{"compound": "otherwise adsorbate-free Si(001)(2×1)", "system": "band of the Ge-H stretch of GeH bonded to three Si (2 modes per cell) at the reacting site before the step H* + H* → H2(g) (at neighbouring atoms of two dimers in one row (Ge-H and Ge-H)), computational cell 2.4 nm² in area", "method": "rev-vdW-DF2", "harmonic wavenumber (intensity-weighted mean) [cm-1]": 1976}
{"compound": "alpha-quartz SiO2", "system": "defect pair of B substituting for Si and a Na interstitial defect, charge 0, C1 symmetry, local vibrational mode: the highest of 3, mostly of atoms other than the defect's B, in a phonon gap", "method": "r2SCAN", "remark": "its lab check passed, but had no case like this", "harmonic wavenumber [cm-1]": 988}
{"compound": "clean Ru(0001)", "system": "band of the antisymmetric deformation of CH3 bonded to O (2 modes per cell) at the reacting site before the step OMe* + H* → MeOH (earlier: MeOH dissociates at a bond to H), computational cell 1.0 nm² in area", "method": "PBEsol", "remark": "such values missed their lab check in r2SCAN+rVV10", "harmonic wavenumber (intensity-weighted mean) [cm-1]": 1399}
{"compound": "β-Si3N4(0001) with surface densities of 6.0 nm⁻² for NH2 and 6.0 nm⁻² for NH", "system": "band of the Hf-O stretch of O bonded to C and Hf (mixed with the torsion of NH2 bonded to Si; one mode per cell) at the reacting site after the step N-H* + Hf(MeCp)2Me(OMe) → N-Hf(MeCp)2(OMe)* + CH4, computational cell 1.5 nm² in area", "method": "r²SCAN+rVV10", "remark": "such values missed their lab check in r2SCAN+rVV10; the product may have lower forms; less sure, as it couples to atoms that were held", "harmonic wavenumber [cm-1]": 452}
{"compound": "4H-SiC", "space_group": "P63mc", "system": "defect pair of N substituting for C and N substituting for C, 4H polytype, charge 0, Cs symmetry, local vibrational mode: the highest of 2, in a phonon gap", "method": "HSE06 at r²SCAN's lattice", "remark": "its lab check passed, but had no case like this", "harmonic wavenumber [cm-1]": 708}
{"compound": "amorphous InGaZnO4 with a surface OH density of 6.9 nm⁻²", "system": "band of the O-H stretch of OH bonded to two Zn (the higher in wavenumber of 2 such; one mode per cell), computational cell 1.2 nm² in area", "method": "PBEsol", "remark": "such values missed their lab check in r2SCAN+rVV10; one small patch, and a learned potential made the glass", "harmonic wavenumber [cm-1]": 3713}
{"compound": "c-In2O3", "system": "N substituting for O, charge 0, C1 symmetry, local vibrational mode: the only one, mainly a stretch of In-N", "method": "RPBE at r²SCAN's lattice", "remark": "its lab check passed, but had no case like this; may lie within the host's longitudinal optical band", "harmonic wavenumber [cm-1]": 642}
{"compound": "2H-WSe2", "system": "defect pair of P substituting for Se and a H interstitial defect, 2H polytype, at the measured lattice, charge 0, C3v symmetry, local vibrational mode: the 4th highest of 4, 2-fold degenerate", "method": "r2SCAN", "harmonic wavenumber [cm-1]": 381, "harmonic wavenumber (D in place of the defect's H) [cm-1]": 365}
{"compound": "monoclinic HfO2", "space_group": "P21/c", "system": "N on O's site, charge +4, at a 3-fold site of O, C1 symmetry, local vibrational mode: the 2nd highest of 2, an asymmetric O-N-O stretch", "method": "PBEsol at r²SCAN's lattice", "remark": "its lab check passed, but had no case like this", "harmonic wavenumber [cm-1]": 941}
{"compound": "hydroxylated α-Al2O3(0001) (15.3 bridging OH/nm²)", "system": "band of the rock of SiH3 bonded to O (mixed with the bend of OH bonded to two Al; the higher in wavenumber of 2 such; one mode per cell) at the reacting site after the step O-H* + SiH3(NSi2H6) → O-SiH3* + disilazane, computational cell 1.4 nm² in area", "method": "rev-vdW-DF2", "remark": "such values missed their lab check in r2SCAN+rVV10; the product may have lower forms", "harmonic wavenumber [cm-1]": 774}
{"compound": "gaseous Al(O)H⁺", "system": "doublet, cation of: hydridooxoaluminium", "method": "ωB97X-D3(BJ)", "harmonic wavenumber (mode 1 of 4 in ascending order) [cm-1]": 381, "harmonic wavenumber (mode 2 of 4 in ascending order) [cm-1]": 392, "harmonic wavenumber (mode 3 of 4 in ascending order) [cm-1]": 878, "harmonic wavenumber (mode 4 of 4 in ascending order) [cm-1]": 2112}
{"compound": "otherwise hydrogen-covered germanium (110) face", "system": "band of the scissor of SiH2 bonded to C and Ge (one mode per cell) at the reacting site after the step SiH3CH3(g) → SiH2CH3* + H* (at two bonded surface atoms (bare Ge and bare Ge)), computational cell 1.4 nm² in area", "method": "PBEsol", "remark": "the product may have lower forms", "harmonic wavenumber [cm-1]": 876}
{"compound": "wurtzite GaN", "space_group": "P63mc", "system": "defect pair of Mn substituting for Ga and a H interstitial defect, charge +1, Cs symmetry, local vibrational mode: the 3rd highest of 4", "method": "PBEsol at r²SCAN's lattice", "remark": "may lie within the host's longitudinal optical band", "harmonic wavenumber [cm-1]": 752}
{"compound": "hydroxyl-covered monoclinic ZrO2(-111) with 4.5 bridged OH groups per nm²", "system": "band of the bend of OH bonded to two Zr (the lower in wavenumber of 2 such; 2 modes per cell) at the reacting site after the step O-H* + HfCl4 → O-HfCl3* + HCl, computational cell 1.3 nm² in area", "method": "r²SCAN+rVV10", "remark": "such values missed their lab check in r2SCAN+rVV10; the product may have lower forms", "harmonic wavenumber (intensity-weighted mean) [cm-1]": 718, "harmonic wavenumber with D in place of H [cm-1]": 530}
{"compound": "clean Si0.25Ge0.75(001)-2×1", "system": "band of the antisymmetric deformation of SiH3 bonded to Si (2 modes per cell) at the reacting site after the step SiH4(g) → SiH3* + H* (at the two atoms of one dimer (bare Si and bare Si)), computational cell 2.5 nm² in area", "method": "PBEsol", "remark": "the product may have lower forms", "harmonic wavenumber (intensity-weighted mean) [cm-1]": 886}
{"compound": "H-terminated diamond(111) (one H per surface C atom)", "system": "band of the bend of CH bonded to three C (2 modes per cell) at the reacting site before the step C-H* + HfCl4 → C-HfCl3* + HCl, computational cell 0.9 nm² in area", "method": "rev-vdW-DF2", "harmonic wavenumber (intensity-weighted mean) [cm-1]": 1230}